Task: estimate the DFT (PBE) result for Al2 Cs2 O3 S1 [R-3m] (+1.5% biaxial strain in (0001), no Poisson relaxation).
Answer: mean electron effective mass 0.34 electron masses

Task: estimate the rVV10 result for Al1 B2 N3 [R32].
Answer: mean electron effective mass 0.86 electron masses

Task: estimate the DFT-LDA result for Hf1 O8 Ta2 Zn1 [P2].
Answer: mean electron effective mass 1.41 electron masses

Q: What does rVV10 give for Bi3 Ge1 In1 Se7 [P3m1] (remark: doubtful)?
A: The mean electron effective mass is 0.16 electron masses.

Task: estimate the DFT (PBE) result for ordered AlP0.6As0.4 [R3m].
Answer: mean electron effective mass 0.33 electron masses

Q: What does DFT (r2SCAN) give for B3 In1 P2 Sb2 [R3m] (remark: doubtful: the gap is so narrow that the bands may be inverted)?
A: The mean electron effective mass is 0.18 electron masses.

Q: What does DFT (PBEsol) give for minium (Pb3O4) (-1% [100] uniaxial strain)?
A: The mean electron effective mass is 0.36 electron masses.

Q: What does DFT (PBEsol) give for ordered Ge0.5Si0.5O2 [P21] (biaxially strained by +1.6% in the (001) plane)?
A: The mean electron effective mass is 0.57 electron masses.

Task: estimate the rev-vdW-DF2 result for ordered GaTe0.5Se0.5 [P3m1] (remark: doubtful: the gap is so narrow that the bands may be inverted).
Answer: mean electron effective mass 0.10 electron masses

Q: What does DFT (r2SCAN) give for Cu1 O1 Tl1 [P4322]?
A: The mean electron effective mass is 0.40 electron masses.

Task: estimate the DFT (PBEsol) result for Al2 N4 Sc1 Y1 [Pmm2] (biaxially strained by -1.5% in the (100) plane).
Answer: mean electron effective mass 0.34 electron masses